Computed values

compound & symmetry & method & remark & result \\
\hline
PrSeF & P4/nmm, tetragonal & r2SCAN & - & largest spin moment on one atom 1.880 μB \\
MgMnSe$_{2}$ & Cm, monoclinic & PBEsol & not the ground state & largest spin moment on one atom 4.320 μB; hole mass (harmonic mean over directions) 0.354 m_e \\